First-principles data

Q: What does r2SCAN give for Ta2O2N in P-6?
A: The volume is 12 A^3/atom.